{"formula": "WNi3", "sg": "P4/mmm", "xc": "DFT (PBEsol)", "ΔHf [eV per atom]": 0.03}
{"formula": "Co2IrMo4Rh", "sg": "P4/mmm, tetragonal", "case": "superlattice, 1/1 stacking", "xc": "DFT (LDA)", "remark": "doubtful: it includes the strain energy of another functional's geometry", "ΔHf [eV per atom]": -0.13}